DFT results

compound & symmetry & functional & average DOS within approximately ±0.4 eV of the Fermi level [states/eV per atom] \\
\hline
Ca2Rh3Pt & R-3m & PBEsol & 0.848 \\